r2SCAN+rVV10 run on clean (100) surface of TiN, reaction MoCl5 → MoCl4* + Cl* at a full inhibitor layer of pivalic acid (bound by tBuCOOH → C5H9O2* + ½ H2; 3.9 per nm²), less one molecule per cell,, 1.78 nm² periodic slab model (remark: not checked against measurements) finished: transition-state energy (relative to the separated reactants) = -1.44 eV, shift of the transition-state energy by the inhibitor (inhibited less uninhibited surface, each at its best site) = 4.19 eV
r2SCAN+rVV10 run on Si₃₀C₁₀O₅₅H₃₀ supercell representing OSG (SiCOH) with 1 terminal methyl per 3 Si, reaction Si-O + NH3 → Si-NH2 + H-O of one molecule with one Si-O bond, lowest identified by screening such bonds (remark: barely checked against measurements; the glass is a bond-switching model; probably about 0.2 eV too low, to judge by coupled cluster on molecules) finished: transition-state energy (relative to the free gas and the empty glass) = 0.55 eV
r2SCAN+rVV10 run on pristine Ru(0001), reaction Ru(EtCp)2 → C14H17Ru* + H* (by C-H scission; Ru(EtCp)2 = bis(ethylcyclopentadienyl)ruthenium) at a full inhibitor layer of pivalic acid (bound by tBuCOOH → C5H9O2* + ½ H2; 3.8 per nm²), 1.57 nm² periodic slab model (remark: not checked against measurements; an unconfirmed saddle; the inhibitors move aside, over an unknown barrier) finished: transition-state energy (relative to the separated reactants) = 0.43 eV, activation barrier (from the adsorbed state) = 1.10 eV, shift of the transition-state energy by the inhibitor (inhibited less uninhibited surface, each at its best site) = 2.72 eV
HSE06-D3(BJ)//r2SCAN+rVV10 run on amorphous Si3N4 with 4.3 NH2 and 4.3 NH per nm², carrying the product of N-H* + RuCp2 → N-Ru(C5H5)* + CpH, reaction Ru(C5H5)* + H2 → RuH(C5H5)* + H* (with that H on an atom that held the fragment), 1.16 nm² periodic slab model (remark: not checked against measurements; its edge-sharing tetrahedra may be unusually reactive; one patch of a glass that a learned potential made; the slab has a lower form) finished: transition-state energy (relative to the separated reactants) = 0.57 eV, reaction energy (from the separated reactants to the adsorbed products) = -0.50 eV
r2SCAN+rVV10 run on amorphous HfO₂ surface with an OH density of 6.7 nm⁻², reaction [C4H9O3P]H* + Hf(MeCp)2Me(OMe) → [C4H9O3P]Hf(MeCp)2(OMe)* + CH4 (Hf(MeCp)2Me(OMe) = methoxo(methyl)bis(methylcyclopentadienyl)hafnium) at a full inhibitor layer of butylphosphonic acid (bound by BuPO3H2 + OH* → PC4H10O3* + H2O; 3.3 per nm²), less one molecule per cell,, 1.19 nm² periodic slab model (remark: not checked against measurements; an unconfirmed saddle; one patch of a glass that a learned potential made) finished: transition-state energy (relative to the separated reactants) = -0.10 eV, activation barrier (from the adsorbed state) = 1.05 eV
r2SCAN+rVV10 run on pristine Co(0001), reaction Hf(NMe2)4 → Hf(NMe2)3* + NMe2* (Hf(NMe2)4 = tetrakis(dimethylamido)hafnium) at a full inhibitor layer of butanethiol (bound by BuSH → C4H9S* + ½ H2; 6.1 per nm²), 1.47 nm² periodic slab model (remark: not checked against measurements; a structure isn't fully relaxed; a surface atom is drawn up, over an unknown barrier; an inhibitor lifts off the surface, over an unknown barrier; from a constrained structure, not a true saddle; includes a rearrangement of the surface; the inhibitors move aside, over an unknown barrier) finished: transition-state energy (relative to the separated reactants) = 3.90 eV, activation barrier (from the adsorbed state) = 4.42 eV
rev-vdW-DF2//r2SCAN+rVV10 run on native oxide of Co metal (wurtzite CoO(0001) model, 5.7 bridging OH groups per nm²), reaction OH* + aniline → NHPh* + H2O, 1.40 nm² periodic slab model (remark: r2SCAN+rVV10 missed its lab check on barriers; this method nearly closes the oxide's gap) finished: transition-state energy (relative to the separated reactants) = -0.73 eV
r2SCAN+rVV10 run on pristine Cu(111), reaction C6H6N* + H2 → aniline + H* at a full inhibitor layer of aniline (bound by aniline → C6H6N* + ½ H2; 5.4 per nm²), 1.48 nm² periodic slab model (remark: this method missed its lab check on layers' densities and losses; a higher saddle may lie on the way) finished: transition-state energy (relative to the separated reactants) = 0.55 eV, largest barrier from a minimum on the path itself = 0.50 eV
HSE06-D3(BJ)//r2SCAN+rVV10 run on amorphous SiO₂ surface with an OH density of 4.1 nm⁻², reaction SiMe3(NHSiMe3) → hmds* + H* (by N-H scission, opening one of the surface's Si-O bonds; SiMe3(NHSiMe3) = hexamethyldisilazane), 1.45 nm² periodic slab model (remark: r2SCAN+rVV10 missed its lab check on barriers; one patch of a glass that a learned potential made; the slab has a lower form) finished: transition-state energy (relative to the separated reactants) = 0.03 eV
optB88-vdW//r2SCAN+rVV10 run on pristine W(110), reaction Hf(NEtMe)4 → Hf(NEtMe)3* + NEtMe* (Hf(NEtMe)4 = tetrakis(ethylmethylamido)hafnium) at a full inhibitor layer of butanethiol (bound by BuSH → C4H9* + S* + ½ H2; 2.7 per nm²), 1.48 nm² periodic slab model (remark: not checked against measurements; the inhibitors move aside, over an unknown barrier) finished: transition-state energy (relative to the separated reactants) = 0.86 eV, shift of the transition-state energy by the inhibitor (inhibited less uninhibited surface, each at its best site) = 3.54 eV, reaction energy (from the separated reactants to the adsorbed products) = 0.48 eV
PBE0-D3(BJ) on r2SCAN+rVV10 geometries run on hydrogenated amorphous silicon, with 10% H (modelled as H12Si108), reaction Si-Si + HF → Si-F + H-Si of one molecule with one Si-Si bond, at one 2.36 Å bond picked as typical, with the attacked Si bonded to 4 Si, and the leaving Si to 4 Si at angles of 88°, 102° and 111° to the bond (remark: barely checked against measurements; a learned potential made the glass; some cells of the glass have a lower form; probably about 0.2 eV too low, to judge by coupled cluster on molecules; the highest of 2 saddles) finished: transition-state energy (relative to the free gas and the empty glass) = 1.81 eV
HSE06-D3(BJ)//r2SCAN+rVV10 run on Cu2O(100) with 5.6 bridging OH per nm² (a model of copper's native oxide), reaction O-H* + RuO4 → O-RuO3(OH)*, 1.43 nm² cell (remark: r2SCAN+rVV10 missed its lab check on barriers; a lower path may exist; a structure isn't fully relaxed; the path was followed in a higher electronic state) finished: transition-state energy (relative to the separated reactants) = -0.69 eV
rev-vdW-DF2 on r2SCAN+rVV10 geometries run on amorphous carbon-doped silicon oxide (SiCOH) with a methyl/Si molar ratio of two thirds (represented by Si₂₇C₁₈O₄₅H₅₄), reaction Si-O + HBr → Si-Br + H-O of one molecule with one Si-O bond, attack at the Si of one SiO3C1 unit, 1.65 Å bond picked for low saddle-point energy, leaving O shared by 2 Si with a bridging angle of 127° (remark: barely checked against measurements; the glass is a bond-switching model; probably about 0.2 eV too low, to judge by coupled cluster on molecules) finished: transition-state energy (relative to the free gas and the empty glass) = 0.72 eV, activation barrier (from the molecule's lowest state beside the bond) = 0.78 eV
r2SCAN+rVV10 run on clean (001) surface of C54-TiSi₂, reaction Hf(NEtMe)4 → Hf(NEtMe)3* + NEtMe* (with further changes of bonds; Hf(NEtMe)4 = tetrakis(ethylmethylamido)hafnium), 1.57 nm² periodic slab model (remark: this method missed its lab check on barriers; other bonds change too; the saddle may be that of another motion; the slab has a lower form) finished: transition-state energy (relative to the separated reactants) = -2.69 eV
rev-vdW-DF2 on r2SCAN+rVV10 geometries run on amorphous phase of ZrO₂, reaction Zr-O + H2 → Zr-H + H-O of one molecule with one Zr-O bond, attack on Zr bonded to 7 O, cleaving one typical 2.12 Å bond to O that links 3 Zr, at 107° and 108° to that bond (remark: barely checked against measurements; a learned potential made the glass; other bonds change too; probably about 0.2 eV too low, to judge by coupled cluster on molecules; the search is unsure in glasses with a metal; the attacked bond doesn't fully break) finished: transition-state energy (relative to the free gas and the empty glass) = 2.34 eV, activation barrier (from the molecule's lowest state beside the bond) = 1.04 eV
rev-vdW-DF2//r2SCAN+rVV10 run on amorphous Al₂O₃ surface with an OH density of 7.2 nm⁻², reaction O-[C4H12NSi]* + MoCp2H2 → O-MoH(C5H5)2* + [C4H12NSi]H (MoCp2H2 = bis(cyclopentadienyl)dihydridomolybdenum) at a full inhibitor layer of bis(dimethylamino)dimethylsilane (bound by SiMe2(NMe2)2 + H* → SiC4H12N* + C2H7N; 1.8 per nm²), 1.11 nm² periodic slab model (remark: not checked against measurements; from a constrained structure, not a true saddle; one patch of a glass that a learned potential made; the slab has a lower form; the true top may be higher) finished: transition-state energy (relative to the separated reactants) = 2.54 eV, activation barrier (from the adsorbed state) = 3.08 eV
rev-vdW-DF2//r2SCAN+rVV10 run on Si0.5Ge0.5(100)-(2×1), with one F on each dimer atom, etch step (*Si)2GeF2 + F(g) → (*Si)GeF3 + *Si• (F• breaking the Ge-Si back bond, from the Ge side; once the site has reacted with 1 F2), at a site where one Ge atom starts bonded to F at 1.72, F at 1.77, Si at 2.39, Si at 2.40 Å, 1.22 nm² cell (remark: r2SCAN+rVV10 missed its lab check on barriers; a barrierless path may exist; a lower path may exist; one random arrangement of the alloy; semilocal DFT tends to lower or remove radicals' barriers; the etchant has already bound at the start; the path was followed in a higher electronic state; the saddle may be that of another motion) finished: transition-state energy (relative to the separated reactants) = -2.85 eV
r2SCAN on r2SCAN+rVV10 geometries run on organosilicate glass (SiCOH) with CH2 as a quarter of its bridges (modelled as Si32C16O48H32), reaction Si-C + H2O → Si-OH + H-C of one molecule with one Si-C bond, lowest found in a search over such bonds (remark: barely checked against measurements; the glass is a bond-switching model; probably about 0.2 eV too low, to judge by coupled cluster on molecules) finished: transition-state energy (relative to the free gas and the empty glass) = 1.65 eV
optB88-vdW//r2SCAN+rVV10 run on amorphous TiO₂ surface with an OH density of 4.1 nm⁻², reaction O-H* + MoO2Cl2 → O-MoO2Cl* + HCl at a full inhibitor layer of acetic acid (bound by AcOH + OH* → C2H3O2* + H2O; 4.1 per nm²), less one molecule per cell,, 1.46 nm² periodic slab model (remark: not checked against measurements; one patch of a glass that a learned potential made) finished: transition-state energy (relative to the separated reactants) = -0.30 eV, activation barrier (from the adsorbed state) = 0.69 eV, shift of the transition-state energy by the inhibitor (inhibited less uninhibited surface, each at its best site) = 0.48 eV, reaction energy (from the separated reactants to the adsorbed products) = -0.78 eV, reaction energy (from the separated reactants to the separated products) = -0.46 eV
HSE06-D3(BJ)//r2SCAN+rVV10 run on amorphous InGaZnO₄ surface with an OH density of 6.9 nm⁻², reaction HfCl4 → HfCl4* (between the inhibitors) at a full inhibitor layer of (dimethylamino)trimethylsilane (bound by SiMe3(NMe2) + H* → SiC3H9* + C2H7N; 3.4 per nm²), less one molecule per cell,, 1.16 nm² periodic slab model (remark: not checked against measurements; one patch of a glass that a learned potential made; the slab has a lower form; the top may be a constrained point on the way into the layer) finished: transition-state energy (relative to the separated reactants) = -0.42 eV, activation barrier (from the adsorbed state) = 0.23 eV
r2SCAN on r2SCAN+rVV10 geometries run on hydrogenated amorphous carbon (a-C:H) with 36% H (modelled as C96H54), reaction C=C + HF → C(F)-CH of one molecule with one C=C bond, at one 1.32 Å bond picked as typical, with the attacked C bonded to 3 C, and the double bond's other C to 3 C at angles of 116° and 126° to the bond (remark: barely checked against measurements; the glass is a bond-switching model; probably about 0.2 eV too low, to judge by coupled cluster on molecules) finished: transition-state energy (relative to the free gas and the empty glass) = 1.93 eV, activation barrier (from the molecule's lowest state beside the bond) = 2.33 eV